r2SCAN gives Ti2AcLaO6 (#155) a crystal density of 7.32 g/cm^3, a formation energy with respect to competing phases of 10 meV/atom, a cohesive energy of the solid of 6.89 eV/atom and a density of states at the Fermi energy of 0.33 per eV per atom.